Calculated properties

Compound, Symmetry, Functional, B0 [GPa]
SnGe2N4, #74, GGA-PBEsol, 206